Task: estimate the PET-OMat-S (machine-learned potential) result for OsIn3 in P42/mnm.
Answer: B0 93 GPa

Task: estimate the rVV10 result for Hf2ZrSSe5 in Cm, monoclinic.
Answer: formation energy per atom -1.4 eV/atom

Q: What does PET-OMAD-S (machine-learned potential) give for beta1-Cu3Al (uniaxially strained by +2% along [001])?
A: The atomic volume is 12 Å^3/atom.

Q: What does SevenNet-l3i5 (machine-learned potential) give for hafnium diarsenide (HfAs2) in P4/nmm, tetragonal?
A: The isotropic shear modulus μ (Hill approximation) is 36.83 GPa, the Young's modulus (Voigt–Reuss–Hill average) is 99.15 GPa, the elastic modulus C11 is 163.9 GPa, the elastic modulus C12 is 81.39 GPa, the elastic modulus C13 is 70.73 GPa and the elastic modulus C33 is 192.2 GPa.

Task: estimate the r2SCAN result for Pb3S2Te in P-3m1, trigonal.
Answer: length of lattice vector a 4.356 Å, cell length c 10.65 Å, density ρ 7.715 g/cm^3 and average distance from each atom to its closest neighbor 3.044 Å

Task: estimate the rVV10 result for elemental fluorine (F) in P63/m, hexagonal (P = 4 GPa) (remark: without LO-TO splitting).
Answer: highest-frequency Γ mode without LO–TO splitting 942 cm-1

Task: estimate the CHGNet 0.3.0 (machine-learned potential) result for Mn2CoGe in F-43m (-1.5% uniaxial strain along [001]).
Answer: elastic strain energy 0.219 meV/atom and σ_uniaxial (tensile > 0) -0.467 GPa

Task: estimate the HSE06 result for TaMo5Ir2 in P-4m2, tetragonal.
Answer: calculated bandgap 0.0 eV

Q: What does HSE06 give for AgHg2InTe4 in I-42m, tetragonal?
A: The calculated bandgap is 0.4 eV.

Q: What does sX-LDA give for WNbMo6 in Amm2, orthorhombic?
A: The D(E) averaged from about 0.2 eV below to about 0.2 eV above EF is 0.434 states/eV per atom.

Q: What does HSE06 give for Ti6Al2C in P4/mmm, tetragonal?
A: The calculated bandgap is 0.0 eV.

Q: What does LDA give for ScInS2 in P63/mmc, hexagonal (biaxially strained by -4.5% in the (0001) plane) (remark: doubtful)?
A: The calculated smallest direct gap is 1.585 eV.

Q: What does r2SCAN give for Pt3S2O2Te2 in Cm, monoclinic?
A: The aggregate shear-wave velocity VS is 1.854 km s⁻¹ and the θD from elastic constants is 233.5 K.

Task: estimate the vdW-DF3-opt2 result for MgY3O in Pm-3m.
Answer: ν_VRH 0.222, longitudinal wave velocity of the polycrystalline aggregate 5.489 km s⁻¹, aggregate shear-wave velocity VS 3.281 km s⁻¹ and θD from elastic constants 385.2 K

Q: What does LDA give for MgSc2Ga in P4/mmm?
A: The formation energy per atom is -0.4 eV/atom.

Q: What does PBEsol give for ordered Al2STe0.5Se1.5 in P1, triclinic?
A: The electron effective mass is 0.38 m_e.